Calculated properties

Task: estimate the r2SCAN result for germanium diffusion along the Σ11 (113)[1-10] symmetric tilt grain boundary in face-centered cubic iridium (remark: this method missed its lab check).
Answer: activation energy for migration of the Ge–vacancy pair on Ir sites along [1-10] 1.62 eV and activation energy for migration of the Ge–vacancy pair on Ir sites along [33-2] 2.43 eV